{"compound": "AlPt7Ge2", "space_group": "I4/mmm", "method": "r2SCAN", "DOS within ~0.2 eV of EF [states/eV per atom]": 0.421}
{"compound": "Cu5CoY6", "space_group": "Immm", "system": "(001) surface, 21.6 Å film", "method": "r2SCAN+rVV10", "DOS within ~0.2 eV of EF [states/eV per atom]": 0.737}
{"compound": "MoV", "space_group": "Fd-3m", "system": "(110) surface, 17.2 Å film", "method": "HSE06", "DOS within ~0.2 eV of EF [states/eV per atom]": 0.707}
{"compound": "Cr2Pd2C", "space_group": "R-3m", "system": "(10-11) surface, 9.6 Å film", "method": "HSEsol", "DOS within ~0.2 eV of EF [states/eV per atom]": 0.368, "degree of spin polarisation around EF [%]": 37.38, "largest local spin magnetic moment μ_spin [Bohr magnetons]": 2.965}
{"compound": "half-Heusler RuHfSb", "method": "PBEsol", "DOS within ~0.2 eV of EF [states/eV per atom]": 1.223, "average band velocity magnitude at EF [10⁵ m/s]": 2.981}
{"compound": "GaCuZr", "space_group": "F-43m", "system": "(110) surface, 12.5 Å film", "method": "PBEsol", "DOS within ~0.2 eV of EF [states/eV per atom]": 0.466}
{"compound": "thorium mononitride", "system": "(001)-oriented film, about 13 Å thick, with Sc for the outermost Th", "method": "PBEsol", "DOS within ~0.2 eV of EF [states/eV per atom]": 0.217}
{"compound": "Ga2RhSc3", "space_group": "P4/mmm", "system": "(110) surface, 4.6 Å film", "method": "PBEsol", "DOS within ~0.2 eV of EF [states/eV per atom]": 1.061}
{"compound": "CuTe2Se2", "space_group": "C2/c", "method": "LDA", "DOS within ~0.2 eV of EF [states/eV per atom]": 0.403}
{"compound": "Ta2Hf2C3", "space_group": "C2/m", "system": "(001) surface, 10.6 Å film", "method": "r2SCAN", "DOS within ~0.2 eV of EF [states/eV per atom]": 0.436}
{"compound": "Co2GdB2", "space_group": "I4/mmm", "system": "(101) surface, 9.9 Å film", "method": "PBEsol", "DOS within ~0.2 eV of EF [states/eV per atom]": 0.521, "degree of spin polarisation around EF [%]": 6.86, "largest local spin magnetic moment μ_spin [Bohr magnetons]": 6.992}
{"compound": "CuAu5", "space_group": "Cmmm", "method": "r2SCAN+D3(BJ)-ATM", "DOS within ~0.2 eV of EF [states/eV per atom]": 0.254}
{"compound": "Bi4CuAu5", "system": "(110)-oriented film, about 12 Å thick, with P for the outermost Bi", "method": "HSE06", "DOS within ~0.2 eV of EF [states/eV per atom]": 0.329}
{"compound": "Ni4CoSc5", "space_group": "P4/mmm", "method": "r2SCAN", "DOS within ~0.2 eV of EF [states/eV per atom]": 0.586, "degree of spin polarisation around EF [%]": 0.08, "largest local spin magnetic moment μ_spin [Bohr magnetons]": 1.131}
{"compound": "Ni2MoSi3", "space_group": "R3m", "system": "(11-20) surface, 3.7 Å film", "method": "r2SCAN", "DOS within ~0.2 eV of EF [states/eV per atom]": 0.566}
{"compound": "Fe6MgGe4", "space_group": "R-3m", "system": "(10-11) surface, 12.6 Å film", "method": "PBEsol", "DOS within ~0.2 eV of EF [states/eV per atom]": 0.832, "degree of spin polarisation around EF [%]": -36.57, "largest local spin magnetic moment μ_spin [Bohr magnetons]": 2.099}